Simulation summary

r²SCAN+rVV10 gives a surface Pt atom (bonded to 9 Pt, and to Cl of the adsorbate; level with the adsorbate-free surface's top heavy atom; one of 3 alike) beside adsorbed atomic Cl on bare Pt(111) (coverage 0.94 per nm²) a minimum bond distance r_min(Pt–Pt) of 2.68 angstrom, a longest Pt-Pt bond distance of 2.99 angstrom and a Pt–Cl(ads) bond length of 2.46 angstrom.